## gallium arsenide (GaAs), point defect Ti$_{Ga}$, in the q = +1 charge state
DFT (r2SCAN) results
on-site IFC of Ti (isotropic): 12.3 eV/Å²